DFT results

C6H6BrCdNO3 (P-1) / r²SCAN+rVV10 / me* (10° from [110]): 3.1 m0 / effective electron mass m*e (∥ [1−10]): 3.6 m0
Na2Ni7O14 (P-1) / r²SCAN+U / electric field gradient Vzz at Na: -0.91 ×10²¹ V/m² / ηQ(Na): 0.20 / magnitude of CQ(Na): 2.30 MHz / Na NQR frequency ν_NQR (highest line): 1.16 MHz
Bi2MgSe4 (Fd-3m) / r²SCAN+rVV10 / energy offset between the first and second valence bands: 0.00 eV
ZrFePt2 (I4/mmm) / r2SCAN / n(Zr 4d) per atom summed over filled states: 3.1 / band center ε_4d − EF of occupied Zr states: -3.13 eV / n(Fe 3d) per atom summed over filled states: 6.6 / band center ε_3d − EF of occupied Fe states: -2.88 eV / n(Pt 5d) per atom summed over filled states: 8.9 / band center ε_5d − EF of occupied Pt states: -3.92 eV
O24P6Sb2Ti3 (R3) / r2SCAN / mass density: 3.41 g/cm3
C16H17NO2S (P21) / r²SCAN+rVV10 / ratio of bulk modulus to shear modulus: 2.93 / speed of sound (longitudinal): 3.43 km s⁻¹ / shear-wave speed cs: 1.66 km s⁻¹ / average elastic wave velocity vm: 1.87 km s⁻¹ / ΘD: 264 K / minimum lattice thermal conductivity κ_min: 0.85 W m⁻¹ K⁻¹
K2O5V2 (C2/m) / r²SCAN+U / b-axis electron effective mass: 1.1 m0 / electron effective mass me* at 3° from c: 20 m0
Br2MnO2Sn2 (C2/m) / r²SCAN+U+rVV10 shifted to the HSE06 gap / direct-transition absorption onset at α = 1 × 10⁴ cm⁻¹: 3.00 eV / computed E_onset − Eg: 0.24 eV / direct-transition absorption onset at α = 10 × 10⁴ cm⁻¹: 3.56 eV / direct optical absorption coefficient α at λ = 589 nm: 0.00 per μm / limiting efficiency of a 0.5-micrometre-thick solar cell based on the direct absorption spectrum: 4.2 %